DFT results

We ran PBEsol on the 180° domain wall on (100) in polar orthorhombic (Pca21) Zr₀.₇₅Hf₀.₂₅O₂ (with the tetragonal pattern reversed and the polar layers in register, cations ordered with one Hf in each 12-atom cell) (remark: not checked against measurements) and found that its DW energy is 233.5 mJ/m², its domain-wall migration barrier for a one-step move of the whole wall, oxygen crossing the cation plane is 50.7 mJ/m² and its polarization change across the domain wall, with oxygen crossing the cation plane is 133.2 μC/cm².

When the 180° domain wall on (11-20) in wurtzite LiI (the armchair inversion boundary, at -3% biaxial strain across the polar axis) is calculated with r²SCAN (remark: not checked against measurements), the DW energy is 36.6 mJ/m², the Ea for one-step motion of the whole domain wall, per unit area is 39.8 mJ/m² and the change in polarization across the domain wall is 48.6 μC/cm².

We ran PBEsol on the 180° domain wall on (11-20) in wurtzite GaN (the armchair inversion boundary, at -2% biaxial strain across the polar axis) (remark: not checked against measurements) and found that its DW energy is 419.7 mJ/m², its Ea for one-step motion of the whole domain wall, per unit area is 358.5 mJ/m² and its change in polarization across the domain wall is 284.2 μC/cm².

When the 180° domain wall on (010) in polar orthorhombic (Pca21) HfO₂ (unflipped tetragonal pattern, half-cell-shifted polar layers, under +3% (a) and 0% (b) strain orthogonal to the polar axis) is calculated with r²SCAN (remark: not checked against measurements), the DW energy is 231.3 mJ/m², the areal energy barrier for the whole domain wall to move by one step, oxygen not leaving its cation tetrahedron is 43.7 mJ/m² and the change in polarization across the wall, with oxygen staying in its cation tetrahedron is 87.3 μC/cm².

When the 90° head-to-tail DW on (011) in o-ZrO₂ (Pca2_1) (a twin that exchanges b and c, by the operation (a,c,-b)) is calculated with r2SCAN+rVV10 (remark: not checked against measurements), the DW energy is 542 mJ/m², the areal energy barrier for the whole domain wall to move by one step, oxygen not leaving its cation tetrahedron is 99.5 mJ/m², the change in polarization across the wall, with oxygen staying in its cation tetrahedron is 76.1 μC/cm² and the normal expansion at the domain wall, δ⊥ is 7 pm.

When the 180° polarization domain wall on (213̄0) in wurtzite-structure InN (an IDB* broken by a kink at every 2.5 cells, which steps forward by shifting these kinks along, with both directions across the polar axis strained by -2%) is calculated with LDA on r2SCAN+rVV10 geometries (remark: not checked against measurements; one structure has almost no gap), the DW energy is 290.2 mJ/m² and the Ea for one-step motion of the whole domain wall, per unit area is 179.2 mJ/m².

We ran r2SCAN on r2SCAN+rVV10 geometries on the 180° domain wall on (11-20) in wurtzite Zn0.583Mg0.417O (the armchair inversion boundary, one random arrangement of 240 sites) (remark: not checked against measurements) and found that its DW energy is 175 mJ/m² and its mean ΔEDW,mig (flat wall, single step) is 128 mJ/m².

When the 180° polarization domain wall on (101̄0) in wurtzite-structure Al₀.₂₅₀In₀.₇₅₀N (zigzag-type IDB*, one random solid-solution snapshot, N = 216 sites) is calculated with r2SCAN on r2SCAN+rVV10 geometries (remark: not checked against measurements), the DW energy is 241 mJ/m² and the mean ΔEDW,mig (flat wall, single step) is 460 mJ/m².

We ran r2SCAN+rVV10 on the 180° polarization domain wall on (314̄0) in wurtzite-structure BN (an IDB* broken by a kink at every 3.5 cells, which steps forward by shifting these kinks along, with both directions across the polar axis strained by -4%) (remark: not checked against measurements) and found that its DW energy is 1086.0 mJ/m² and its change in polarization across the domain wall is 456.2 μC/cm².

When the 180° domain wall on (100) in polar orthorhombic (Pca21) Hf0.5Zr0.5O2 (with the tetragonal pattern kept and the polar layers in register, cations ordered in planes that alternate along c) is calculated with PBEsol (remark: not checked against measurements), the DW energy is 219.2 mJ/m², the domain-wall migration barrier for a one-step move of the whole wall, oxygen crossing the cation plane is 876.2 mJ/m² and the polarization change across the domain wall, with oxygen crossing the cation plane is 134.1 μC/cm².

We ran PBEsol on r2SCAN+rVV10 geometries on the 180° polarization domain wall on (101̄0) in wurtzite-structure Al₀.₀₈₃Ga₀.₉₁₇N (zigzag-type IDB*, one random solid-solution snapshot, N = 216 sites) (remark: not checked against measurements) and found that its DW energy is 316 mJ/m² and its mean ΔEDW,mig (flat wall, single step) is 538 mJ/m².

When the 180° polarization domain wall on (213̄0) in wurtzite-structure Ga₀.₆₈₅Sc₀.₃₁₅N (IDB* structure, kink-kink separation 2.5 cells, kink-mediated wall motion using the existing kinks, one random occupation of 216 sites) is calculated with LDA on r2SCAN+rVV10 geometries (remark: not checked against measurements), the DW energy is 248 mJ/m².